{"compound": "B in a void of the film (site 2, with 3 Ti, 2 Ge and 4 Si as neighbours) at a contact of amorphous Ti0.50(Si,Ge)0.50 on Si0.5Ge0.5, sample 16", "method": "r2SCAN (VASP, relaxed)", "segregation energy from the bulk [eV]": 0.03, "shift of the electron barrier [eV]": -0.075, "volume added by the dopant [Å³]": -1.06}
{"compound": "O/Ru(1 ML)/Ag(111) (ε = -3%)", "method": "HSE06 (our DFT code, free layers: 3, k points: 12, layers: 6)", "O adsorption energy at 1/4 ML [eV]": -3.86, "change in work function at 1/4 ML [eV]": -0.31}
{"compound": "Σ5(310) Mo grain boundary with C at interstitial sites 1 and 2 (2-fold supercell)", "method": "r2SCAN (VASP, on a learned potential's structure, cutoff ev: 450, mesh ang: 32, semicore: True)", "segregation energy per defect [eV]": -2.01, "boundary energy [J/m²]": -0.18}
{"compound": "Si diffusion via the O–Si⁴⁺–O path around site 18 in model A of a thick SiO2/Si(001) interface (∠Si–O–Si = 136° and 129°, strain ε = +0.7%)", "method": "HSE06", "formation energy relative to the atom in crystalline Si [eV]": 4.11, "energy change in the hop [eV]": 0.820, "migration barrier [eV]": 1.14}
{"compound": "hydrogen defect of charge +1 moving along an O-Si⁴⁺-O unit in the amorphous SiO2 network (structure A, around site 100, 144° and 140° Si-O-Si bridges)", "method": "HSE06 (VASP, on relaxed structures)", "formation energy relative to the atom in crystalline Si and a host with the same charge [eV]": -5.00}
{"compound": "Al for Si in plane 3 (site 2, with 4 Si as neighbours) at a contact of amorphous Ti0.50Si0.50 on Si, sample 1", "method": "HSE06 + SOC", "segregation energy from the bulk [eV]": -0.69, "shift of the electron barrier [eV]": 0.400}
{"compound": "a (10-13) grain boundary in Ru with O in hole 1", "method": "r2SCAN (our DFT code, on a learned potential's structure, mesh ang: 32)", "segregation energy per defect [eV]": -0.81}
{"compound": "Si-site Al at the junction of amorphous Ti0.50(Si,Ge)0.50 with Si0.5Ge0.5 (sample no. 3, layer 3, site no. 1, local environment: 2 Ge, 2 Si)", "method": "r2SCAN", "volume added by the dopant [Å³]": -4.49, "energy left once the dopant is taken out [eV]": 0.0020, "volume change left once the dopant is taken out, in size [Å³]": 0.56}